First-principles data

| crystal | space group | functional | resistivity times mean free path along worst axis [×10⁻¹⁶ Ω m²] |
|---|---|---|---|
| Y3ScIn4 | P4/mmm | DFT (r2SCAN) | 35.2 |
| Al₃Pt₄Y₂Ge | P-4m2, tetragonal | DFT (r2SCAN) | 70.4 |
| Sc2PtSe | Cmcm | DFT (r2SCAN) | 58.8 |
| Zn₃Sc₂Ge₃ | Pmmm, orthorhombic | DFT (r2SCAN) | 14.0 |